First-principles data

When the iron antimonide FeSb [Pbcm, no. 57] is calculated with r2SCAN meta-GGA, the largest atom-resolved magnetic moment is 2.52 Bohr magnetons, the saturation magnetisation μ_0M_s is 0.00 T, the absolute spin polarisation at the Fermi level is 0.00 % and the FM stabilisation energy against the most favourable competing order is -60.4 meV per magnetic atom.